Ca3GeBr2 (Immm) by r²SCAN+rVV10 → density 3.43 g/cm³, energy above the convex hull of competing phases 18 meV per atom, cohesive energy E_c 3.78 eV atom⁻¹
HfSeS (P3m1) by r²SCAN+D4 → density 6.61 g/cm³, energy above the convex hull of competing phases 2 meV per atom
CsIO2F2 (Cmcm) by r²SCAN+rVV10 → density 3.88 g/cm³, energy above the convex hull of competing phases 61 meV per atom, cohesive energy E_c 3.16 eV atom⁻¹
CaPdAs (Pnma) by r²SCAN → density 6.23 g/cm³, energy above the convex hull of competing phases 13 meV per atom, cohesive energy E_c 4.06 eV atom⁻¹, N(E_F) 0.47 per eV per atom